Simulation summary

[r2SCAN+rVV10 with HSE06 band edges] P-3m1 Ag2BaS2(0001) on R3m MoS2(0001): barrier height for holes going from the film to the substrate = 0.31 eV, barrier height for electrons going from the substrate to the film = 0.89 eV
[r2SCAN+rVV10 with HSE06 band edges] Fm3̄m RbBr(100) deposited on I4₁/a CaMoO₄(001): barrier height for holes going from the film to the substrate = 1.19 eV, barrier height for electrons going from the substrate to the film = 1.73 eV
[r2SCAN+rVV10 with HSE06 band edges] P6₃/mmc MnTe(101̄0) deposited on P6₃cm GdInO₃(101̄0) (remark: 4f levels left out): barrier height for holes going from the film to the substrate = 0.90 eV, barrier height for electrons going from the substrate to the film = -1.57 eV
[r2SCAN+rVV10 with HSE06 band edges] Pbca HfO₂(010) deposited on Pm3̄m TlCl(110): barrier height for holes going from the film to the substrate = -1.62 eV, barrier height for electrons going from the substrate to the film = 2.13 eV
[r2SCAN+rVV10 with HSE06 band edges] I4/mmm BaO₂(001) deposited on P6₃/m Si₃N₄(101̄0): barrier height for holes going from the film to the substrate = 0.04 eV, barrier height for electrons going from the substrate to the film = -1.90 eV
[r2SCAN+rVV10 with HSE06 band edges] P4₃2₁2 Y₂Ge₂O₇(100) deposited on P6₃/mmc SrIn₂P₂(0001): barrier height for holes going from the film to the substrate = -4.24 eV, barrier height for electrons going from the substrate to the film = 0.59 eV
[r2SCAN+rVV10 with HSE06 band edges] R3̄m GaGeTe(0001) deposited on Pnma YAlO₃(110): barrier height for holes going from the film to the substrate = 3.15 eV, barrier height for electrons going from the substrate to the film = -3.40 eV
[r2SCAN+rVV10 with HSE06 band edges] P6₃mc AlN(112̄0) deposited on Fm3̄m KBr(100): barrier height for holes going from the film to the substrate = 0.98 eV, barrier height for electrons going from the substrate to the film = 1.10 eV